* Ag2Cu2Al in R3m, (0001) plane strained biaxially by -0.8%: PBE calculated band gap Eg 0.00 eV
* CaZnFe4O8 in R3m, uniaxial ε_[1-100] = -4.5%, ε⊥ = 0: PBE calculated band gap Eg 0.00 eV
* Cs2RbInF6 in Fm-3m: GW (G0W0 from PBE) calculated Eg^dir 8.785 eV
* KSbSe2 in P2/c, uniaxial ε_[001] = +4.5%, ε⊥ = 0: HSE06@PBE calculated Eg^dir 1.947 eV
* GaS, two-dimensional structure: PW91 ionization potential 6.28 eV
* Ca2TiSnO6 in P4/mmm: PBE0 calculated Eg^dir 4.712 eV
* TiFeSn3 in Cmce: PBE a 6.026 Å, length of lattice vector b 19.62 Å, unit-cell parameter c 6.843 Å
* Al2AsSb in P-4m2, +2% uniaxial strain along [110]: GW (G0W0 from PBE) calculated Eg^dir 1.127 eV